harmonic transition-state theory on r2SCAN+rVV10//rev-vdW-DF2 gives the elementary step CH3OH* → CH3O* + H* on Ru(10-15) precovered with 1.8 cyclopentadienyl groups per nm² (1.69 nm² cell) (remark: the same calculation in rev-vdW-DF2 missed its lab check on clean surfaces' barriers; any barrier to entering the layer is left out) a log10(reaction probability per collision from the gas) at 300 °C, site blocking by the layer ignored of -0.1.
harmonic transition-state theory on RPBE//rev-vdW-DF2 gives the reaction RhF6* → RhF5* + F* on Rh(111) precovered with 9.9 F per nm² (1.01 nm² cell) (remark: any barrier to entering the layer is left out; may be too fast, as any rise to the separated fragments isn't counted) a log10(reaction probability per collision from the gas) at 300 °C, site blocking by the layer ignored of -9.0.
harmonic transition-state theory on RPBE//rev-vdW-DF2 gives the reaction N2H4* → NH2NH* + H* on Mo(110) precovered with 1.1 C6H6 per nm² (1.75 nm² cell) (remark: any barrier to entering the layer is left out) a log10(reaction probability per collision from the gas) at 300 °C, site blocking by the layer ignored of -2.9.
harmonic transition-state theory on rev-vdW-DF2 predicts that O2 dissociation (O2* → 2 O*) on Ir(111) with 7.8 preadsorbed CO per nm² (1.03 nm² cell) (remark: this method missed its lab check on clean surfaces' barriers; any barrier to entering the layer is left out) has a log10(reaction probability per collision from the gas) at 300 °C, site blocking by the layer ignored of 0.0.